* 4H-silicon carbide, Co substitutional on C, 4H phase, k site of the C sublattice, net charge +1, off-center relaxation of Co to a vacancy–interstitial-type geometry: PBEsol (partly with r2SCAN force constants) + T-matrix (remark: not checked against measurements; the defect's scattering is probably a little low; a charged defect's resonance can depend on the cell's size; from a small supercell, whose images affect the defect strongly; rough, as a distortion around the defect is nearly unstable) lowest-lying phonon scattering resonance frequency, phase-shift derived, sharp or broad 2.6 THz
* gallium nitride, interstitial As atom, defect charge of +3: PBEsol (partly with r2SCAN force constants) + T-matrix (remark: not checked against measurements; the defect's scattering is probably a little low; a charged defect's resonance can depend on the cell's size; rough, as an atom is too loosely held to be harmonic) lowest-lying phonon scattering resonance frequency, phase-shift derived, sharp or broad 0.31 THz
* rhombohedral indium gallium zinc oxide [R3m, rhombohedral], Mg substitutional on Zn, modeled as ordered, uncharged defect: PBEsol (partly with r2SCAN force constants) + T-matrix (remark: not checked against measurements; the real, disordered material conducts heat much less well) lowest-lying phonon scattering resonance frequency, phase-shift derived, sharp or broad 4.6 THz
* monoclinic gallium(III) oxide, Gd substitutional on Ga, oct. Ga site, charge state 0: HSE06 (partly with r2SCAN force constants) + T-matrix (remark: not checked against measurements) lowest-lying phonon scattering resonance frequency, phase-shift derived, sharp or broad 2.0 THz
* aluminum nitride, interstitial As atom, defect charge of -1: PBEsol (partly with r2SCAN force constants) + T-matrix (remark: not checked against measurements; the defect's scattering is probably a little low; a charged defect's resonance can depend on the cell's size; rough, as an atom is too loosely held to be harmonic) lowest-lying phonon scattering resonance frequency, phase-shift derived, sharp or broad 1.8 THz
* α-Al2O3 [R-3c], interstitial H, charge -1: HSE06 (partly with r2SCAN force constants) + T-matrix (remark: not checked against measurements; the defect's scattering is probably a little low; a charged defect's resonance can depend on the cell's size) lowest-lying phonon scattering resonance frequency, phase-shift derived, sharp or broad 6.6 THz